Calculated properties

[DFT (r2SCAN)] SrBC₂Br (space group P2₁, #4): incompressibility = 76 GPa
[DFT (r2SCAN)] europium ruthenium rhodium phosphide EuRuRhP₂ (space group I4̄m2, #119): incompressibility = 96 GPa